Computed values

When Cl2ILa4Pb2 [No. 164] is calculated with rev-vdW-DF2, the density is 6.41 g/cm³, the energy above competing phases is 92 meV/atom and the states at Fermi level is 0.33 per eV per atom. We ran r2SCAN+rVV10 on Nb4H3Se2S6 [P63/mmc] and found that its spin polarisation of the current, negative for the minority spin is 59 %, its root-mean-square Fermi velocity is 1.57 10⁵ m/s, its lowest plasma frequency of any direction is 0.89 eV, its resistivity times mean free path is 146.9 10⁻¹⁶ Ω m², its resistivity times mean free path, along the best axis is 117.9 10⁻¹⁶ Ω m² and its resistivity times mean free path, along the worst axis is 167.4 10⁻¹⁶ Ω m². We ran r2SCAN+rVV10, averaged at 300 K on scheelite-type MoO4Sr [No. 88] and found that its mean hole mass is 3.43 mₑ. We ran a model fitted to full electron-phonon transport (PBEsol, on bands fitted to HSE06's) on BCu2InS4 [No. 82] and found that its best power factor with electrons, as a mean over directions, by a model fitted to full matrix elements is 7.9 μW/(cm K²). We ran r2SCAN+rVV10 on Cu2MgSiTe4 [No. 121] and found that its density is 5.23 g/cm³, its energy above competing phases is 25 meV/atom and its cohesive energy is 3.43 eV/atom. We ran Boltzmann equation in r2SCAN, with Sr's mass set to 137.3 on S4SrY2 [No. 62] (temperature: 300, mass of: Sr, mass: 137.3) and found that its share of the lattice thermal conductivity that is tunnelling between modes at 300 K by the Boltzmann equation in r2SCAN, with one element's mass changed is 9.40 %, its share of the heat-carrying phonons' scattering that is by four-phonon collisions at 300 K by the Boltzmann equation in r2SCAN, with one element's mass changed is 9.3 %, its free path beyond which half of the heat is carried at 300 K by the Boltzmann equation in r2SCAN, with one element's mass changed is 23.2 nm, its lattice thermal conductivity along a at 300 K by the Boltzmann equation in r2SCAN, with one element's mass changed is 1.41 W/(m K), its lattice thermal conductivity along b at 300 K by the Boltzmann equation in r2SCAN, with one element's mass changed is 3.50 W/(m K) and its lattice thermal conductivity along c at 300 K by the Boltzmann equation in r2SCAN, with one element's mass changed is 1.74 W/(m K). When a (01-11)-oriented Al3Cr2Dy2Fe12 surface [No. 166] is calculated with r2SCAN, the surface energy is 1.85 J/m2. We ran r2SCAN on BHo4S3 [No. 166] and found that its density is 7.83 g/cm³, its energy above competing phases is 118 meV/atom and its states at Fermi level is 0.37 per eV per atom. We ran a photodiode's simulation (drift-diffusion, with HSE06's gap and AMSET on r2SCAN's bands) on AgCu2NbSe4 [No. 111] and found that its photodiode bandwidth is 6.24 GHz, its bandwidth-efficiency product is 6.24 GHz, its saturation current density is 280.8 A/cm² and its quantum efficiency at 355 nm is 100 %. We ran r2SCAN on AuHf2Pd2 [No. 139] and found that its formation energy is -0.72 eV/atom. We ran Boltzmann equation in r2SCAN, with O's mass set to 128 on FeNi2O6Sb [No. 146] (temperature: 300, mass of: O, mass: 128.0) (remark: without scattering by spins) and found that its mean lattice thermal conductivity at 300 K by the Boltzmann equation in r2SCAN, with one element's mass changed is 6.30 W/(m K), its lattice thermal conductivity in its best direction at 300 K by the Boltzmann equation in r2SCAN, with one element's mass changed is 6.41 W/(m K), its lattice thermal conductivity in its worst direction at 300 K by the Boltzmann equation in r2SCAN, with one element's mass changed is 6.07 W/(m K), its ratio of the best direction's lattice thermal conductivity to the worst's at 300 K by the Boltzmann equation in r2SCAN, with one element's mass changed is 1.05, its mean lattice thermal conductivity with one isotope of each element at 300 K by the Boltzmann equation in r2SCAN, with one element's mass changed is 6.31 W/(m K) and its lattice thermal conductivity along a at 300 K by the Boltzmann equation in r2SCAN, with one element's mass changed is 6.41 W/(m K). We ran r2SCANh on HfO4Sn [No. 65] and found that its computed least direct gap is 4.01 eV, its density is 8.15 g/cm³ and its energy above competing phases is 27 meV/atom. We ran r2SCAN on Ti4Rh7Si6 [Im-3m] and found that its density is 7.46 g/cm³, its energy above competing phases is 47 meV/atom, its cohesive energy is 5.92 eV/atom and its states at Fermi level is 0.34 per eV per atom. When the (151) surface of MgPd3Sn [Cmcm] is calculated with r2SCAN, the work function is 4.43 eV. We ran r2SCAN on Ti2Si3 [Fmmm] and found that its bulk modulus is 138 GPa. When Al3Cr [No. 221] is calculated with r2SCAN, the magnetic moment is 0.73 μB/atom.